Calculated properties

ωB97M-V/C-PCM//B3LYP-D4 gives the process H2O + SiCl3(OH) → HCl + SiCl2(OH)2 in the aqueous phase (undissociated molecules at 1 mol/L in pure water, no explicit solvent) (remark: checked against only a few measurements) a Δ_rG(25 °C) of -29.3 kJ mol⁻¹.
HSE06 on r2SCAN geometries predicts that a Ga atom (bonded to 4 O; 3.33 Å from the defect) at an O vacancy holding one H (charge -1; as H on metal; the missing O was bonded to 2 In, 1 Ga and 1 Zn; nearest metals Zn at 1.8 Å, In at 1.8 Å, Ga at 1.9 Å, In at 2.7 Å and Ga at 3.3 Å) in melt-quenched amorphous InGaZnO4 (quench rate 270 K/ps) (remark: such values missed their lab check; a learned potential made the glass; it may ionize in a larger cell; metals trap two of the electrons, and in HSE06 such forms are almost never as stable as charge +1; includes a lasting rearrangement of the glass) has a C_Q(⁷¹Ga) of 17.8 MHz.
transition-state theory on optB88-vdW//r2SCAN+rVV10 predicts that the reaction O-H* + HfCl4 → O-HfCl3* + HCl at a full inhibitor layer of iodoethane (bound by EtI → C2H5* + I*; 1.7 per nm²) on amorphous HfO2 film surface with an areal OH density of 6.7/nm² (1.19 nm² cell, gas at 10 Pa) (remark: not checked against measurements; one patch of a glass that a learned potential made; with estimated vibrations) has an E_a(from adsorbed state, 250 °C) in the Arrhenius rate law of 1.06 eV, a log k (base 10, k in s⁻¹) for the surface reaction from the adsorbed state at 250 °C of 2.9, a log10 of the rate constant of the reverse reaction in s⁻¹ at 250 °C of 9.4 and a log10 of the reactive sticking coefficient at 250 °C of -0.1.
PBEsol on HSE06 geometries predicts that Fe incorporated on the Si sublattice in 4H-carborundum (4H polytype, charge +1, spin 3/2, on the hexagonal site of Si, about C3v symmetry, nucleus: Si with 4 C at 1.87 to 1.91 Å, 3.09 Å from the atom with the most spin, mean of 6 alike) (remark: the ground state is unsure; not a gapped ground state in this method) has an integrated spin magnetization in the atom's Voronoi volume of 0.015 electrons.